Calculated properties

Q: What does LAK on r²SCAN geometries give for an In atom (with a share of the trapped electrons; neighbours O at 2.17, 2.25, 2.26 and 2.42 Å; nearest metal Zn at 2.65 Å; 3.68 Å from the defect) at an O vacancy holding one H (charge -1; as H on metal; the missing O was bonded to 3 In and 1 Zn; nearest metals In at 2.0 Å, In at 2.1 Å, Zn at 2.4 Å, Zn at 3.2 Å and Zn at 3.2 Å) in amorphous In-Ga-Zn oxide (In:Ga:Zn = 2:1:3) (remark: such values missed their lab check, which had only other elements; a learned potential made the glass; it may ionize in a larger cell; metals trap two of the electrons, and in HSE06 such forms are almost never as stable as charge +1; includes a lasting rearrangement of the glass)?
A: The quadrupole coupling C_Q of ¹¹⁵In is -286 MHz and the field-gradient asymmetry η is 0.61.

Q: What does HSE06 ΔSCF on r²SCAN geometries give for a Ga atom (with a share of the trapped electrons; neighbours O at 1.87, 2.02 and 2.03 Å; nearest metal Zn at 2.43 Å; 2.48 Å from the defect) at interstitial H (charge -1; as a hydroxyl; nearest metals Ga at 2.5 Å, Zn at 2.5 Å, Zn at 2.6 Å, Ga at 2.7 Å and In at 2.9 Å) in amorphous In-Ga-Zn oxide (In:Ga:Zn = 1:3:2) (remark: not checked against measurements; a learned potential made the glass; metals trap two of the electrons, and in HSE06 such forms are almost never as stable as charge +1; includes a lasting rearrangement of the glass; without the cell's charged background, about 0.2 eV higher per unit of positive charge)?
A: The core-level Ga 2p binding-energy shift (relative to its element's mean in the defect-free film) is -0.65 eV.

Task: estimate the binary-encounter-Bethe (BEB) theory on Hartree-Fock orbitals with an ωB97M-V threshold result for gaseous SiF3Br (name: bromotrifluorosilane) (remark: this method missed its lab check; its ionization threshold is unsure).
Answer: peak total electron-impact ionization cross section 8.12 Å²

Task: estimate the HSE06 (partly with r²SCAN force constants) + T-matrix result for Mg incorporated on the Si sublattice in 4H-carborundum (-2 charged defect on a quasi-cubic Si site of the 4H lattice) (remark: not checked against measurements; the defect's scattering is probably a little low; a charged defect's resonance can depend on the cell's size).
Answer: lowest resonant phonon-scattering frequency (sharp or broad, from the scattering phase shifts) 8.0 THz

Task: estimate the HSE06 result for Sr incorporated on the Zn sublattice in zinc monoselenide (using elemental reference phases for the atomic chemical potentials) (remark: not converged with the cell's size; not checked against measurements).
Answer: formation energy with Fermi level at valence band top (charge +1) -0.90 eV

Task: estimate the r²SCAN+rVV10 result for a wurtzite Al₀.₆₇Sc₀.₃₃N(0001) capacitor with short-circuited Pt(111) electrodes (8 cation planes thick, ordered alloy with zigzag chains of the rarer cation, fcc Pt strained to fit the film, abrupt single-domain model, polarized from bottom to top, with one added N atom in the top electrode, one per 55 Å², neutral cell, planes counted from the interface that the polarization points away from) (remark: not checked against measurements).
Answer: density of states at the Fermi level in cation plane 7 0.0056 per eV per cation and density of states at the Fermi level in cation plane 8 0.016 per eV per cation

Task: estimate the r²SCAN+rVV10 result for an individual copper atom adsorbed on the (111) surface of gold under an equibiaxial compressive strain of 1.5% (remark: not checked against measurements).
Answer: hopping diffusion barrier in the easiest direction 0.110 eV

Q: What does r²SCAN-D4//ωB97X-D3(BJ) give for the gas-phase dissociative electron attachment e⁻ + Te(NEtMe)2 → Te(NEtMe)⁻ + NEtMe (remark: not checked against measurements)?
A: The thermochemical threshold energy at 0 K is -0.11 eV.